Simulation summary

Compound & Symmetry & System & Functional & Remark & Result \\
\hline
BaNiHfS3 & Cmcm & - & HSE06 & - & calculated band gap 0.39 eV \\
CaMgIn5 & P4/mmm & - & r2SCAN & metallic, and in good metals electrons carry most of the heat & bulk over shear modulus 2.42; longitudinal sound speed 3.29 km/s; transverse sound speed 1.70 km/s; mean sound speed 1.90 km/s; Debye temperature 191 K; minimum lattice thermal conductivity 0.42 W/(m K) \\
filled skutterudite Co$_4$SnSb$_{12}$ & - & Mössbauer hyperfine parameters of 121Sb & r2SCAN & - & isomer shift against InSb (Sb) -1.00 mm/s; quadrupole coupling (Sb) 7.85 mm/s; field gradient Vzz (Sb) -17.9 ×10²¹ V/m²; field gradient's asymmetry (Sb) 0.69 \\
LiTlNpBr$_5$ & C2/c, no. 15 & - & HSE06 & - & calculated band gap 3.53 eV \\
InAtBr & Cm, no. 8 & - & r²SCAN+rVV10 & - & electron density of states mass 1.5 m_e; effective density of conduction states at 300 K 4.6e+19 per cm³; distance to the next conduction band 1.04 eV; hole mass 1.5 m_e; hole density of states mass 2.3 m_e; effective density of valence states at 300 K 8.5e+19 per cm³ \\
VNi$_{12}$As$_3$ & P4/mmm, no. 123 & - & r²SCAN + spin-orbit coupling & - & orbital moments (spins along c, V) -0.008 μB; orbital moments (spins along a, V) -0.004 μB \\
NH$_4$F & P6$_3$mc, no. 186 & - & r²SCAN+rVV10 & - & mean Bader charge (N) -1.28 e; mean Bader charge (H) 0.52 e; mean Bader charge (F) -0.82 e \\
HT-TiPtGe & Pnma & - & r2SCAN & - & nearest neighbours (Pt–Ge) 2.44 Å; nearest neighbours (Ti–Ge) 2.66 Å \\
La2NiPaS5 & Cmc21 & - & r2SCAN & - & plasma frequency 0.53 eV; rms Fermi velocity 1.58 ×10⁵ m/s; resistivity times mean free path 338 ×10⁻¹⁶ Ω m²; lowest plasma frequency 0.34 eV; highest plasma frequency 0.75 eV; resistivity times mean free path along best axis 198 ×10⁻¹⁶ Ω m² \\
Ca$_2$PdGa & R3m, no. 160 & - & r²SCAN+rVV10 & - & mean Bader charge (Ca) 1.14 e; mean Bader charge (Pd) -1.63 e; mean Bader charge (Ga) -0.66 e \\
SrAuIn$_2$ & P2$_1$/m, no. 11 & - & r2SCAN & - & interband ε2 (0.5 eV) 47; interband ε2 (0.75 eV) 34; interband ε2 (1 eV) 29; interband ε2 (1.25 eV) 32; interband ε2 (1.5 eV) 26; interband ε2 (2 eV) 24 \\
Ca$_2$MgRh$_4$Ge$_3$ & P$\bar{4}$m2, no. 115 & - & r2SCAN & - & absorption of a small sphere in water (400 to 700 nm) 20 μm²/μm³; absorption of a small sphere in water (700 to 1350 nm) 5.1 μm²/μm³ \\